Simulation summary

Formula & Symmetry & System & Theory & Remark & Result & lab value \\
\hline
Co2Si-type dinickel germanide & - & - & PET-OMat-S (machine-learned potential) & - & energy of formation -0.3 eV/atom & formation enthalpy -0.3804 eV/atom \\
orthorhombic SnGeO4 & No. 65 & (010) face, t_film = 13.1 Å & HSE06@PBE & - & calculated smallest direct gap 2.608 eV & - \\
LuZr & Cm & (010) surface, 4.9 Å film & PBEsol & - & mean distance to the nearest neighbour 3.032 Å; distance between the film's outermost nuclei 3.693 Å; shortest distance between two atoms 2.896 Å & - \\
trigonal Cu2AlGaO4 & No. 164 & neutral antisite Ga on the Cu sublattice (Ga(Cu)), 32-atom simulation cell & PBEsol & - & mean outward shift of the defect site's first shell of neighbours 0.109 Å; largest shift of a host atom 0.117 Å & - \\
orthorhombic Ge2SnSiO8 & No. 71 & neutral vacancy on the O sublattice (V(O)) (next to 2 Ge and 1 Sn), 36-atom simulation cell & r2SCAN & - & calculated widest gap near the Fermi level 2.379 eV; calculated gap between filled and empty levels 2.379 eV & - \\
orthorhombic ScNbSiGe & No. 26 & - & PBEsol & - & density of states within about 0.2 eV of the Fermi level 0.258 states/eV per atom & - \\
trigonal CrCdSTe & No. 156 & (11-20) face, t_film = 7.6 Å & PBE & doubtful: it includes the strain energy of another functional's geometry & surface energy 0.2 J/m2 & - \\
monoclinic Ge4SSe3 & No. 6 & - & r2SCAN+rVV10 & - & hole mass (harmonic mean over directions) 1.156 m_e & - \\
tetragonal NaBiSeS & No. 109 & - & SevenNet-l3i5 (machine-learned potential) & - & highest zone-centre vibration of the computed cell 189.0 cm⁻¹ & - \\
orthorhombic barium difluoride & - & (001) face, t_film = 16.0 Å & PET-OMAD-S (machine-learned potential) & - & surface energy 0.4 J/m2 & BaF2 (fluorite, Fm-3m): surface energy 0.28 J/m² (controlled cleavage) \\
rhombohedral NiPt & No. 166 & (10-10) face, t_film = 6.2 Å & PBEsol & - & mean distance to the nearest neighbour 2.501 Å; distance between the film's outermost nuclei 5.216 Å; shortest distance between two atoms 2.422 Å & - \\
AlSc4N5 & I4/mmm & - & PBEsol & - & volume 11 Å³/atom & - \\
hexagonal Ti2P & No. 189 & - & LDA & - & density of states within about 0.4 eV of the Fermi level 0.763 states/eV per atom & - \\
tetragonal CoRhAg2Cu4 & No. 129 & - & LDA & doubtful: it includes the strain energy of another functional's geometry & energy of formation 0.2 eV/atom & - \\
rock-salt zirconium(III) nitride & - & neutral vacancy on the Zr sublattice (V(Zr)), 54-atom simulation cell & optB88-vdW & - & density of states within about 0.4 eV of the Fermi level 0.279 states/eV per atom & - \\
AlGa2N3 & Imm2 & neutral N vacancy (next to 1 Al and 3 Ga), 30-atom cell & r2SCAN & - & net spin moment of the cell 1 μB; largest spin moment on one atom 0.059 μB & - \\
Sn2GeZnO4 & Pm & sheet, 1 layer & optB88-vdW & doubtful & electron affinity 2.2 eV & - \\
orthorhombic HfTa2NbC4 & No. 65 & Zr at the Ta position (Zr(Ta)), doped with 12.5% zirconium & PBE & - & lattice constant a 6.411 Å; lattice constant b 9.061 Å; lattice constant c 3.199 Å; mean distance from the doped site to its 6 nearest neighbours 2.310 Å; change in volume per atom 0.920 % & - \\
monoclinic Pb3ZrTi2O9 & No. 6 & - & r2SCAN & - & calculated band gap 2.4 eV & - \\
orthorhombic TiNiGe2 & No. 31 & - & PBEsol & - & lattice constant a 3.868 Å; lattice constant b 5.769 Å; lattice constant c 5.130 Å; density 7.306 g/cm³; mean distance to the nearest neighbour 2.440 Å; shortest distance between two atoms 2.401 Å & - \\
rock-salt yttrium(III) nitride & - & (001) face, t_film = 7.4 Å & HSE06@PBE & - & calculated band gap 1.5 eV & bulk YN (Fm-3m): band gap 1.5 eV \\
InAlPAs & Pmm2 & neutral Al interstitial, 32-atom cell, from the pure elements & LDA & - & defect formation energy 3.2 eV & - \\
B1 scandium(III) nitride & - & (001) face, t_film = 15.8 Å & PBEsol & - & density of states within about 0.2 eV of the Fermi level 0.016 states/eV per atom & - \\
hexagonal magnesium monosulfide (MgS) & No. 186 & neutral vacancy on the Mg sublattice (V(Mg)) (site 1 of 4), 48-atom simulation cell & revPBE & - & net spin moment of the cell 1.989 μB; largest spin moment on one atom 0.289 μB & - \\
RhAsI & - & sheet & LDA & doubtful & work function 4.8 eV & - \\
rhombohedral Bi4Te2Se & No. 166 & (11-20) face, t_film = 8.8 Å & PBEsol & - & surface energy 0.5 J/m2 & - \\
rhombohedral TiHfCN & No. 160 & (11-20) face, t_film = 6.3 Å & r2SCAN & doubtful & density of states within about 0.2 eV of the Fermi level 0.390 states/eV per atom & - \\
orthorhombic Ta2W2GeSi7 & No. 44 & neutral vacancy on the Si sublattice (V(Si)) (site 2 of 7), 24-atom simulation cell & LDA & - & density of states within about 0.4 eV of the Fermi level 0.383 states/eV per atom & - \\
monoclinic ScIn2AlGa2N6 & No. 8 & O at the N position (O(N)) (next to 3 In and 1 Sc), sublattice concentration 1/18 & r2SCAN & - & lattice constant a 12.20 Å; lattice constant b 3.331 Å; lattice constant c 7.992 Å; mean distance from the doped site to its 4 nearest neighbours 2.145 Å; change in volume per atom 0.605 % & - \\
monoclinic In2GaAlN4 & No. 6 & neutral vacancy on the Ga sublattice (V(Ga)), 32-atom simulation cell, with respect to the elemental phases & PBE+D3(BJ) & doubtful: it includes the strain energy of another functional's geometry & defect formation energy 6.8 eV & - \\
pyrite-type osmium diselenide & - & (001) face, t_film = 11.9 Å & PBEsol & - & mean distance to the nearest neighbour 2.408 Å; distance between the film's outermost nuclei 10.33 Å; shortest distance between two atoms 2.334 Å & - \\
CaF2-type nickel disilicide & - & (111) face, t_film = 9.4 Å & r2SCAN & - & work function 4.6 eV & NiSi2 (Fm-3m): work function 5.03 eV \\